compound; symmetry; case; method; remark; calculated bandgap [eV]; measured
PdF4; Fdd2; -; HSE06; -; 2.90; -
Bi2Sn2Cu3Au(11-20); P3m1; film thickness 6.4 Å; HSE06; -; 0.00; -
Pb5SSe2Te2; Imm2; (010) surface, 9.3 Å film; HSE06; -; 1.13; -
VBaAsO6(11-20); P312; film thickness 7.5 Å; SCAN; -; 2.04; -
InAlPd4La; I-4m2; -; HSE06; -; 0.00; -
BiIn2Sr; -; film, in (100) orientation,, thickness ≈ 10 Å, indices referred to the ordered cell, Tl substituted for the outermost In; HSE06; -; 0.00; -
Cr6W7(10-11); R-3m; film thickness 8.2 Å; PBEsol; -; 0.00; -
Zn6MnMg(010); Amm2; film thickness 8.3 Å; r2SCAN; -; 0.00; -
KGaSe2; C2/c; -; HSE06; -; 3.38; -
NiPtO2(11-20); R-3m; film thickness 4.3 Å; r2SCAN; "not the ground state; doubtful: the cell isn't fully relaxed"; 0.00; -
Zr2C; R-3m; -; LDA; -; 0.00; -
Cu2Sn3; R-3c; (0001) surface, 7.9 Å film; HISS; -; 0.00; -
CuAu5(110); P4/mmm; film thickness 4.0 Å; HSE06; -; 0.00; -
NiCoRu2(11-20); R-3m; film thickness 5.2 Å; HSE06; -; 0.00; -
FePtO2; -; film, in (11-20) orientation,, approximately 8 Å thick, indexed in the unit cell of the ordered structure; HSE03; -; 0.00; -
LaInSe3; P21/m; -; HSE06; -; 1.59; -
TiCuAl2; R-3m; (11-20) surface, 7.1 Å film; HSE06; -; 0.00; -
AlCsTe2(100); C2/c; film thickness 11.1 Å; sX-LDA; -; 2.02; -
SnCo2Mn4Si; P-4m2; -; PBEsol; doubtful; 0.00; -
Mo4Ta5(101); I4/mmm; film thickness 12.1 Å; HSE12; -; 0.00; -
HfMo3; Immm; -; r2SCAN+SOC; -; 0.00; -
Te(001); Pm-3m; film thickness 13.0 Å; HSE06; -; 0.00; bulk Te (helical chains): band gap 0.33 eV
PdSrSi(001); P213; film thickness 13.0 Å; PBEsol; -; 0.00; -
La2AsSb; P63/mmc; -; r2SCAN+rVV10; -; 0.00; -